Simulation summary

At the harmonic transition-state theory on r2SCAN+rVV10//rev-vdW-DF2 level, the reaction Ni(CH2CHCH2)(Cp)* → Ni(Cp)* + CH2CHCH2* on Ni/Si-terminated NiSi(111) precovered with 5.2 Cl per nm² (1.16 nm² surface supercell) (remark: the same calculation in rev-vdW-DF2 missed its lab check on clean surfaces' barriers; the layer rearranges into a higher form than its reference, and a lower one may exist; the search may have missed a lower arrangement of the layer; may be too fast, as any rise to the separated fragments isn't counted) shows a decadic logarithm of the forward rate coefficient in s⁻¹ at 200 °C of 1.1, a decadic logarithm of the forward rate coefficient in s⁻¹ at 300 °C of 3.0, a decadic logarithm of the forward rate coefficient in s⁻¹ at 400 °C of 4.2 and a log10 of the reactive sticking coefficient at 300 °C, neglecting site blocking by the layer of -8.0.